First-principles data

Crystal  Space group  Method  Remark  Formation energy referenced to the R-3 phases of Ba2BiTaO6 and Sr2BiTaO6 [meV/atom]
rhombohedral BaSrBiTaO6  R3  HSE06  doubtful: it includes the strain energy of another functional's geometry  3.394